Simulation summary

crystal, space group, case, functional, remark, result
Ti(C6H6)2 adsorbed on Si-terminated C54-TiSi2(111) precovered with 7.7 CH3 per nm², -, 1.82 nm² cell, r2SCAN+rVV10//rev-vdW-DF2, the same calculation in rev-vdW-DF2 missed its lab check on clean surfaces; the surface itself rearranges; it binds differently on the clean surface, weakening of adsorption relative to the clean surface (positive if weaker) 0.56 eV
the reaction Co(CH2CHCH2)(CO)3* → Co(CH2CHCH)(CO)3* + H* on Co/Si-terminated CoSi(100) precovered with 2.6 N(CH3)2 per nm², -, 1.56 nm² cell, harmonic transition-state theory on optB88-vdW//rev-vdW-DF2, "the same calculation in rev-vdW-DF2 missed its lab check on clean surfaces' barriers; an adsorbed state may be short-lived; may be too fast, as any rise to the separated fragments isn't counted", lg(k_fwd/s⁻¹) at 200 °C 10.3; lg(k_fwd/s⁻¹) at 300 °C 10.9; lg(k_fwd/s⁻¹) at 400 °C 11.3
β-Si3N4(0001) with 6.0 NH2 and 6.0 NH per nm², -, "band of the Si-N stretch of NH2 bonded to Si (mixed with the motion of the slab's own bonds; rock of NH2 bonded to Si; 7 modes per cell) at the reacting site after the step N-MoF5* + NH3 → N-MoF4(NH2)* + HF (earlier: MoF6 binds at N-H and loses F as HF; one surface proton had also moved), 1.5 nm² cell", r2SCAN+rVV10, such values missed their lab check in r2SCAN+rVV10; the product may have lower forms, mean harmonic wavenumber weighted by IR intensity 883 cm^-1; harmonic frequency of the deuterated isotopologue (D replacing H) 824 cm^-1
interstitial O near the interface of amorphous SiO2 on amorphous InGaZnO4, -, "3.7 Å into the amorphous InGaZnO4 from interface 1, bonded to 1 O at charge +2, bonded to 2 Ga + 1 In at charge -2", DFT (r2SCAN), one site in one model; one charge is only metastable; the glass itself may hold the carrier; includes a wider rearrangement of the stack; not converged with the cell's size; its depth differs with its charge; the same calculation in HSE06 missed its lab check, (+2/+1) charge transition level above the a-InGaZnO4 VBM -0.46 eV
MgZn3Se4, P-43m, "W on Mg's site, an ordered alloy, with the pure elements as reservoirs", rev-vdW-DF2 with HSE06 band edges, not checked against measurements, "E_form (E_F at midgap) 5.09 eV; energetically most favorable charge state, Fermi level halfway between VBM and CBM 2 e"
Si(110) surface with all other sites capped by H, -, "band of the antisymmetric C-H stretch of CH3 bonded to Si (2 modes per cell) at the reacting site after the step SiH3CH3(g) → SiH2CH3* + H* (at two bonded surface atoms (bare Ge and bare Ge)), cell covering 1.3 square nanometres", r2SCAN+rVV10, the product may have lower forms, mean harmonic wavenumber weighted by IR intensity 3102 cm^-1; anharmonicity-corrected wavenumber (Morse model) 2975 cm^-1; harmonic frequency of the deuterated isotopologue (D replacing H) 2295 cm^-1
the reaction WCl6(g) + 2 NH3(g) → W(s) + N2(g) + 6 HCl(g), -, -, CCSD(T) with measured sublimation enthalpies, -, reaction enthalpy ΔH at T = 298 K 0.81 eV
Sn_3 cluster on TiN(111) with F at 100% of the next-layer N sites, -, energetically best mounded or standing shape, r2SCAN+rVV10, an idealized termination, "minimum Sn–Sn distance within the cluster 2.83 Å; minimum distance to surface F atoms 3.34 Å; total Bader charge of the cluster 0.07 e; net Hirshfeld spin moment of the cluster 1.9 μB; cluster–support adhesion energy, E_adh (gas-phase cluster fixed in the adsorbed geometry as reference, positive for binding) 0.34 eV"
[Zr(C3H7NO2)(OH)4(H2O)] (solvent: water), -, "distorted octahedral, singlet, ligand bound by 1 carboxyl O, protonated at amine N; ligand, in any protonation state: β-alaninate", B3LYP-D4/C-PCM with no outer waters, -, bond length r(O-H) at the H bearing the most positive charge 0.971 Å; zero-point energy correction 484.5 kJ mol⁻¹; CN of Zr 6
4H-SiC substrate with its polar faces covered by nitrided SiO2, -, O atom (bonded to 2 Si at 1.59 to 1.61 Å with an angle of 137°; 3.7 Å from the defect's centre; 3.1 Å into the amorphous SiO2 from the interface at the Si face (0001) of 4H-SiC) at a Si dangling bond (backed by three C) with added F (charge 0; at the interface at the Si face (0001) of 4H-SiC) in a stack, hybrid DFT (HSE06), one small model of the interface, "oxygen partial atomic charge (IAO scheme, ground state) -0.92 e"
amorphous ternary oxide containing indium and gallium in a mole ratio of 3 to 1, -, "O atom (bonded to 3 In; 3.33 Å from the defect) at an O vacancy holding one H (charge +1; as H on metal; the missing O was bonded to 3 In and 1 Ga; nearest metals Ga at 2.0 Å, In at 2.1 Å, In at 2.2 Å, In at 2.4 Å and In at 3.6 Å)", LAK on r2SCAN geometries, such values missed their lab check; a learned potential made the glass, nuclear quadrupole coupling constant C_Q of ¹⁷O 5.15 MHz
SiO2 on Si0.5Ge0.5(001) strained to Si, -, "Si dangling bond (backed by two Si and one Ge, a centre of the Pb family) near the interface, 0.9 Å into the Si0.5Ge0.5 from interface 1, total charge 0, reaction: Si-H + HF → Si-F + H2", r2SCAN+rVV10, one path at one site in one model; not checked against measurements, forward energy barrier 1.51 eV
the reaction AlH3(N(CH3)3)* → AlH2(N(CH3)3)* + H* on Al/Ir-terminated IrAl(110) precovered with 2.9 PF3 per nm², -, 1.02 nm² cell, rev-vdW-DF2, -, "r(Al···H) of the scissile bond in the transition structure 2.76 Å; transition-state imaginary-mode wavenumber with immobile slab atoms, sign dropped 391 cm^-1; net QTAIM charge on the adsorbate in the transition state 0.86 e; ΔE_ZPE‡ for the forward reaction -0.04 eV"
O-doped wurtzite AlN with O on 6.25% of anion sites and charge-compensating vacancies on 2.08% of cation sites, -, "(0001) film at +3% biaxial strain, Al47N45O3 cell, lowest unconstrained path found for polarization reversal in 48 formula units", HSE06 on r2SCAN+rVV10 geometries, not checked against measurements, "energy barrier to polarisation reversal, ΔE_b 68.5 meV per formula unit"
diamond-cubic Ge, Fd-3m, "Fe on Ge's site, in its lowest form at each charge", DFT (r2SCAN), -, "P_min (q = -2, E_F at VBM), lowest principal value of the elastic dipole tensor P_ij (P > 0 for expansion) 0.2 eV; intermediate principal double-force moment of the defect (elastic dipole, positive = expansive), charge -2, Fermi level at the top of the valence band 0.2 eV; elastic dipole tensor, max. principal value (q = -2, E_F at VBM, > 0 for expansion) 1.9 eV"
(101) surface of α-cristobalite SiO2 with 4.9 Q³ silanols per nm², -, "reaction O-B(NMe2)2* + H2O → O-B(NMe2)(OH)* + HNMe2 (co-reactant's ligand exchange; following O-H* + B(NMe2)3 → O-B(NMe2)2* + HNMe2; the grafted B is bonded to one O of the surface), calculated in a cell of 1.63 square nanometers", transition-state theory on r2SCAN+rVV10, this method missed its lab check on barriers; a lower path may exist, base-10 logarithm of the forward reaction rate (s⁻¹ per vacant site) for the gaseous reactant at 1 Torr and 100 °C 0.1; base-10 logarithm of the forward reaction rate (s⁻¹ per vacant site) for the gaseous reactant at 1 Torr and 200 °C 0.4; base-10 logarithm of the forward reaction rate (s⁻¹ per vacant site) for the gaseous reactant at 1 Torr and 300 °C 0.6; base-10 logarithm of the forward reaction rate (s⁻¹ per vacant site) for the gaseous reactant at 1 Torr and 400 °C 0.8; decadic logarithm of the unimolecular rate constant (s⁻¹) for reaction of the adsorbed complex at 100 °C 1.3; decadic logarithm of the unimolecular rate constant (s⁻¹) for reaction of the adsorbed complex at 200 °C 3.6
monoclinic HfO2, P21/c, "substitutional tantalum on the hafnium site next to substitutional strontium on the hafnium site, charge 0, spin 1/2, about C1 symmetry, nucleus: Sr with 7 O at 2.32 to 2.47 Å, part of the defect, 2.37 Å from the atom with the most spin", DD-PBE0 on HSE06 geometries, -, Voronoi spin population of the atom 0.017 electrons
Nb/Mo(211) (single adatom), -, -, r2SCAN+rVV10, this method missed its lab check on barriers; the slab's magnetism may be an artefact, minimum activation energy for surface diffusion by hopping 0.501 eV; activation barrier for atomic exchange between the adatom and the surface layer 1.321 eV
HCOOH* decomposition into HCO* and OH* on the Ru(0001) surface carrying 0.6 cymene per nm², -, "1.59 nm² cell, cymene: p-cymene", RPBE//rev-vdW-DF2, not checked against measurements; an adsorbed state may be short-lived, ΔE_r (each adsorbed species calculated separately) -0.17 eV
cubic NiAl, Pm-3m, "randomly distributed substitutional Hf on Al sites, 2.8 defects per 100 lattice sites, i.e. 6% of the Al sublattice", DFT-PBEsol, -, typical Hf–Hf nearest-neighbor distance 4.51 Å; typical interatomic distance from hafnium to the closest aluminum atom 2.89 Å; typical interatomic distance from hafnium to the closest nickel atom 2.54 Å; typical Al–Al nearest-neighbor distance 2.84 Å; typical interatomic distance from aluminum to the closest nickel atom 2.47 Å; typical Ni–Ni nearest-neighbor distance 2.82 Å
bare C-type (bixbyite) In2O3(111), -, "etch step SOCl2(g) → Cl (on 2 In) + SOCl (on 1 In and 1 O), with the surface's In-O parted (SOCl2 breaking its S-Cl bond), computational cell spanning 1.78 nm² in the surface plane", r2SCAN+rVV10, not checked against measurements, "activation barrier relative to the adsorbed reactants 0.19 eV; E(TS) − E(separated reactants) -0.87 eV; E_a,rev 2.08 eV"
reaction Ir(EtCp)(chd)* → Ir(chd)* + (EtCp)* on Ir(211) precovered with 7.7 O per nm², -, "1.82 nm² cell, chd: 1,3-cyclohexadiene", rev-vdW-DF2, "this method missed its lab check on clean surfaces' barriers; the barrier may be too high, as the path starts above the reactants' lowest state", "apparent activation barrier, referenced to the gas-phase reactant -1.59 eV; transition-state destabilisation relative to the clean surface, both energies referenced to the gas (positive = less stable) 3.27 eV"
α-Al2O3, -, "substitutional lanthanum on the aluminum site next to substitutional carbon on the oxygen site, charge -1, spin 1/2, about C1 symmetry, nucleus: Al with 5 O at 1.84 to 2.07 Å and 1 C at 1.91 Å, 1.91 Å from the atom with the most spin", hybrid DFT (HSE06), the isotropic part lacks core polarization, ²⁷Al principal hyperfine constant A_ii (smallest in magnitude) -34.9 MHz; principal ²⁷Al hyperfine coupling of second-largest magnitude -42.2 MHz; largest-magnitude principal value of the ²⁷Al hyperfine tensor -42.3 MHz
monoclinic ZrO2, P21/c, "N on O's site next to Si on Zr's site, charge -1, at a 4-fold site of O, C1 symmetry, atom: the defect's Si, with 3 O and 1 N as neighbours", DFT (r2SCAN), -, "ω_E (stiffest axis, all other atoms clamped) 605 cm^-1; single-atom vibrational frequency along the axis of intermediate stiffness with all other atoms frozen 598 cm^-1; Einstein wavenumber along the softest principal axis (all other atoms fixed) 515 cm^-1"